Computed values

With DFT-PBEsol, we obtain for orthorhombic ordered Ba0.5Ca0.5ZrO3 (Amm2) a volume of 14.3 Å³ per atom.

Calculations on tetragonal Al2InSb3 (I-4m2) with DFT-PBE yield a lowest optical phonon at the zone centre (negative if imaginary) of 45.47 cm⁻¹.

With rigid-ion Morse (force field), we obtain for monoclinic ordered Mg0.6Zn0.4O (C2/m) (+3% uniaxial strain parallel to [001]) a volume of 9.5 Å³ per atom.

Calculations on orthorhombic Hf2O6PbSr (Pmm2) with MACE-MPA-0 (machine-learned potential) yield a volume of 14.4 Å³ per atom.

With GLLB-SC, we obtain for tetragonal CaO4Zn3 (I-42m) (+1% uniaxial strain parallel to [100]) a mean electron effective mass of 0.34 electron masses.

Calculations on TiSn3S4Se4 (P3m1) (-1.5% biaxial strain in the (0001) plane) with DFT-PBE (remark: doubtful: the gap is so narrow that the bands may be crossed or inverted) yield a calculated band gap of 0.07 eV.

With PET-OMat-S (machine-learned potential), we obtain for LaAu3SiAl (P2/m) a lowest optical phonon at the zone centre (negative if imaginary) of -27.28 cm⁻¹.

With DFT-PBEsol, we obtain for orthorhombic NiPtSi2Ti2 (Pmn2_1) ((010) in-plane biaxial strain of +1.5%) a longest distance from Ni to its first shell of neighbours of 2.889 Å and a strain normal to the (010) plane of -1.270 %.

With rSCAN, we obtain for cubic NTi (Fm-3m) (using the HfN cell parameters) a density of states within about 0.2 eV of the Fermi level of 0.519 states/eV per atom and a mean Fermi velocity of 6.108 10⁵ m/s.

With r²SCAN+D3(BJ)-ATM, we obtain for tetragonal AgO7Sb2Sc (I-4m2) (external pressure of 2.5 GPa) (remark: doubtful: the gap is so narrow that the bands may be crossed or inverted) a calculated smallest direct gap of 0.081 eV.

Calculations on monoclinic CdO6Y2Zr (P2_1/c) with MACE-MPA-0+D3(BJ) (machine-learned potential) yield a formation energy of -3.12 eV per atom.

Calculations on TaWSe2Te2 (P-6m2) with PBE+D3(BJ) yield a lattice constant a of 3.394 Å, a lattice constant c of 13.51 Å, a density of 9.585 g/cm³, a mean distance to the nearest neighbour of 2.671 Å, a shortest distance from Te to its first shell of neighbours of 2.783 Å and a longest distance from Te to its first shell of neighbours of 2.783 Å.

Calculations on orthorhombic CrN3Ti2 (Immm) with optB86b-vdW yield a density of states within about 0.2 eV of the Fermi level of 0.373 states/eV per atom, a spin polarisation near the Fermi level of -21.93 % and a largest spin moment on one atom of 2.044 μB.

Calculations on orthorhombic KP3Sn3 (Pnma) (-2.4% uniaxial strain parallel to [010]) with DFT-PBE (remark: doubtful) yield a hole mass (harmonic mean over directions) of 0.845 m_e and an energy relative to the unstrained cell of 3.492 meV/atom.

With DFT-PBE, we obtain for monoclinic N3NbZr2 (C2/m) a formation energy of -1.51 eV per atom.

Calculations on hexagonal LaTe (P6_3/mmc) with DFT-PBE (remark: doubtful) yield a mean Fermi velocity of 2.933 10⁵ m/s.